Computed values

YScAsTe (space group Cm, No. 8) was studied in r2SCAN+D3(BJ)-ATM+SOC, where its density of states within about 0.4 eV of the Fermi level equals 0.431 states/eV per atom.
The (110) surface of MgHfIr2 (space group P4/mmm) (4.5 Å film) was studied in DFT-LDA, where its theoretical band gap equals 0.00 eV.
Within rev-vdW-DF2, NbCr2Se6 (space group C2/m) is found to have a volume of 20.6 Å³ per atom.
a (110)-oriented NbNiAl2 surface (space group P4/mmm, No. 123) (thickness t = 6.0 Å) was studied in r²SCAN, where its work function equals 4.52 eV.